trigonal CrKS$_2$ [P$\bar{3}$m1, trigonal] by r2SCAN+SOC → net magnetization 0.75 μB/atom